ZnInGaO4 [R3m], Sc on In's site, ordered model, neutral, 1e20 defects/cm³, 300 K, relaxation-time approximation; HSE06 (partly with r2SCAN force constants) + T-matrix and Boltzmann transport (remark: the same calculation in r2SCAN missed its lab check; the real, disordered material conducts heat much less well); Λ_ph at 50% cumulative κ_ph: 160 nm